First-principles data

Calculations on LaB2C (space group R-3m) with r²SCAN yield a stiffness matrix element C33 of 247.6 GPa, a stiffness matrix element C44 of 80.27 GPa, a Poisson's ratio (Voigt–Reuss–Hill average) of 0.206, an isotropic aggregate V_P of 7.133 km/s, an isotropic aggregate V_S of 4.341 km/s and a Debye temperature (elastic) of 607.8 K.

With LDA, we obtain for BaHSI (space group P63mc) a stiffness matrix element C33 of 34.15 GPa, a stiffness matrix element C44 of 8.68 GPa, a Poisson's ratio (Voigt–Reuss–Hill average) of 0.413, an isotropic aggregate V_P of 2.686 km/s, an isotropic aggregate V_S of 1.034 km/s and a Debye temperature (elastic) of 111.4 K.

Calculations on MgAg2MoSe4 (space group I-4) with HSE06 (remark: not the ground state) yield a stiffness matrix element C33 of 57.95 GPa, a stiffness matrix element C44 of 16.59 GPa, a max. atomic spin moment m_s of 1.493 μ_B, a Poisson's ratio (Voigt–Reuss–Hill average) of 0.378, an isotropic aggregate V_P of 3.590 km/s and an isotropic aggregate V_S of 1.588 km/s.

With LDA, we obtain for ordered Zr0.5Ti1.5BiP (space group P3m1) a stiffness matrix element C33 of 190.8 GPa, a stiffness matrix element C44 of 113.5 GPa, a Poisson's ratio (Voigt–Reuss–Hill average) of 0.259, an isotropic aggregate V_P of 5.194 km/s, an isotropic aggregate V_S of 2.962 km/s and a Debye temperature (elastic) of 370.4 K.

Calculations on ordered In0.25Ga0.5Al0.25As (space group P-42m) with PBEsol yield a stiffness matrix element C33 of 102.2 GPa, a stiffness matrix element C44 of 47.43 GPa, a Poisson's ratio (Voigt–Reuss–Hill average) of 0.266, a calculated Vickers hardness (empirical relation) of 5.557 GPa, an isotropic aggregate V_P of 4.798 km/s and an isotropic aggregate V_S of 2.709 km/s.

With r²SCAN, we obtain for CsPdO6I (space group P312) a stiffness matrix element C33 of 61.46 GPa, a stiffness matrix element C44 of 12.88 GPa, a Poisson's ratio (Voigt–Reuss–Hill average) of 0.309, an isotropic aggregate V_P of 4.269 km/s, an isotropic aggregate V_S of 2.245 km/s and a Debye temperature (elastic) of 287.6 K.

With PBEsol, we obtain for hafnium silver germanide (HfAgGe2) (space group P4/nmm) a stiffness matrix element C33 of 173.9 GPa, a stiffness matrix element C44 of 70.97 GPa, a Poisson's ratio (Voigt–Reuss–Hill average) of 0.276, an isotropic aggregate V_P of 4.530 km/s, an isotropic aggregate V_S of 2.521 km/s and a Debye temperature (elastic) of 323.2 K.

Calculations on hafnium rhodium zinc silicide (HfRh4Zn2Si) (space group P4/mmm) with HSE06 yield a stiffness matrix element C33 of 277.6 GPa, a stiffness matrix element C44 of 91.34 GPa, a Poisson's ratio (Voigt–Reuss–Hill average) of 0.326, an isotropic aggregate V_P of 5.419 km/s, an isotropic aggregate V_S of 2.756 km/s and a Debye temperature (elastic) of 382.5 K.

Calculations on CsLi2Cl3 (space group P-4m2) (on the lattice of CsLi2Br3) with r²SCAN yield a stiffness matrix element C33 of 16.97 GPa, a stiffness matrix element C44 of 7.03 GPa, a Poisson's ratio (Voigt–Reuss–Hill average) of 0.197, an isotropic aggregate V_P of 2.844 km/s, an isotropic aggregate V_S of 1.747 km/s and a Debye temperature (elastic) of 184.7 K.

Calculations on zirconium selenide (ZrSe) (space group P-62m) with PBEsol yield a stiffness matrix element C33 of 192.6 GPa, a stiffness matrix element C44 of 66.42 GPa, a Poisson's ratio (Voigt–Reuss–Hill average) of 0.336, an isotropic aggregate V_P of 5.010 km/s, an isotropic aggregate V_S of 2.489 km/s and a Debye temperature (elastic) of 296.8 K.

With HSE06, we obtain for the Rh-Zn-In compound Rh3Zn2In (space group P4/mmm) a stiffness matrix element C33 of 272.6 GPa, a stiffness matrix element C44 of 104.0 GPa, a Poisson's ratio (Voigt–Reuss–Hill average) of 0.294, an isotropic aggregate V_P of 5.270 km/s, an isotropic aggregate V_S of 2.845 km/s and a Debye temperature (elastic) of 388.9 K.

Calculations on the Zr-Cu-Ni compound Zr4CuNi (space group I422) with PBEsol yield a stiffness matrix element C33 of 157.7 GPa, a stiffness matrix element C44 of 26.23 GPa, a Poisson's ratio (Voigt–Reuss–Hill average) of 0.404, an isotropic aggregate V_P of 4.600 km/s, an isotropic aggregate V_S of 1.850 km/s and a Debye temperature (elastic) of 238.1 K.

With r²SCAN, we obtain for the Mo-Pt compound Mo3Pt5 (space group P4/mmm) a stiffness matrix element C33 of 442.4 GPa, a stiffness matrix element C44 of 118.3 GPa, a Poisson's ratio (Voigt–Reuss–Hill average) of 0.301, an isotropic aggregate V_P of 5.085 km/s, an isotropic aggregate V_S of 2.715 km/s and a Debye temperature (elastic) of 364.5 K.

Calculations on the Sc-Ru-Rh compound Sc4RuRh (space group I422) (external pressure of 4 GPa) with PBEsol yield a stiffness matrix element C33 of 204.9 GPa, a stiffness matrix element C44 of 15.57 GPa, a Poisson's ratio (Voigt–Reuss–Hill average) of 0.380, an isotropic aggregate V_P of 5.255 km/s, an isotropic aggregate V_S of 2.313 km/s and a Debye temperature (elastic) of 293.3 K.

With PBEsol, we obtain for ordered Hf1.5Ti0.5BiAs (space group P3m1) a stiffness matrix element C33 of 173.5 GPa, a stiffness matrix element C44 of 104.8 GPa, a Poisson's ratio (Voigt–Reuss–Hill average) of 0.279, an isotropic aggregate V_P of 4.106 km/s, an isotropic aggregate V_S of 2.273 km/s and a Debye temperature (elastic) of 272.2 K.

Calculations on lanthanum rhodium gallium silicide (LaRhGa4Si2) (space group P4/mmm) (at the lattice parameters of LaRhAl4Si2) with r²SCAN yield a stiffness matrix element C33 of 144.8 GPa, a stiffness matrix element C44 of 55.32 GPa, a Poisson's ratio (Voigt–Reuss–Hill average) of 0.352, an isotropic aggregate V_P of 4.733 km/s, an isotropic aggregate V_S of 2.264 km/s and a Debye temperature (elastic) of 288.5 K.

With PBEsol, we obtain for CaLiSeF (space group P4/nmm) (on the lattice of SrLiSeF) a stiffness matrix element C33 of 61.62 GPa, a stiffness matrix element C44 of 11.91 GPa, a Poisson's ratio (Voigt–Reuss–Hill average) of 0.263, an isotropic aggregate V_P of 4.259 km/s, an isotropic aggregate V_S of 2.415 km/s and a Debye temperature (elastic) of 301.6 K.

Calculations on lutetium titanium nitride (LuTi3N4) (space group P63/mmc) with PBEsol yield a stiffness matrix element C33 of 500.3 GPa, a stiffness matrix element C44 of 190.7 GPa, a Poisson's ratio (Voigt–Reuss–Hill average) of 0.222, an isotropic aggregate V_P of 8.104 km/s, an isotropic aggregate V_S of 4.842 km/s and a Debye temperature (elastic) of 739.1 K.

Calculations on the V-Ru-Zn compound V3Ru4Zn (space group R-3m) with PBEsol yield a stiffness matrix element C33 of 423.0 GPa, a stiffness matrix element C44 of 114.1 GPa, a Poisson's ratio (Voigt–Reuss–Hill average) of 0.310, an isotropic aggregate V_P of 6.517 km/s, an isotropic aggregate V_S of 3.422 km/s and a Debye temperature (elastic) of 483.7 K.

With r²SCAN, we obtain for ordered Rb0.5K0.5BaP (space group P-4m2) a stiffness matrix element C33 of 46.96 GPa, a stiffness matrix element C44 of 7.99 GPa, a Poisson's ratio (Voigt–Reuss–Hill average) of 0.311, an isotropic aggregate V_P of 3.442 km/s, an isotropic aggregate V_S of 1.803 km/s and a Debye temperature (elastic) of 178.2 K.

With r²SCAN, we obtain for the Mn-Rh-Pd compound MnRhPd6 (space group P4/mmm) (remark: doubtful) a stiffness matrix element C33 of 219.1 GPa, a stiffness matrix element C44 of 90.83 GPa, a frequency of the highest optical mode at Γ in the computed cell of 234.9 cm^-1, a max. atomic spin moment m_s of 4.299 μ_B, a Poisson's ratio (Voigt–Reuss–Hill average) of 0.349 and an isotropic aggregate V_P of 4.811 km/s.

Calculations on Pu3Cd (space group P4mm) with PBEsol yield a stiffness matrix element C33 of 74.35 GPa, a stiffness matrix element C44 of 47.68 GPa, a Poisson's ratio (Voigt–Reuss–Hill average) of 0.344, an isotropic aggregate V_P of 2.691 km/s, an isotropic aggregate V_S of 1.312 km/s and a Debye temperature (elastic) of 158.0 K.

Calculations on NaCdI3 (space group R-3) with r²SCAN yield a stiffness matrix element C33 of 28.40 GPa, a stiffness matrix element C44 of 7.27 GPa, a Poisson's ratio (Voigt–Reuss–Hill average) of 0.336, an isotropic aggregate V_P of 2.496 km/s, an isotropic aggregate V_S of 1.240 km/s and a Debye temperature (elastic) of 124.5 K.

Calculations on hcp Kr (external pressure of 1.5 GPa) with HSE06+D3 yield a stiffness matrix element C33 of 16.18 GPa, a stiffness matrix element C44 of 2.93 GPa and a Poisson's ratio (Voigt–Reuss–Hill average) of 0.330.